Computed values

## Cu4Zn2Sn2SeS7 [Cm], middle pair
MS0 results
remark: doubtful: it includes the strain energy of another functional's geometry
interaction energy of the pair (negative for attraction): -0.003 eV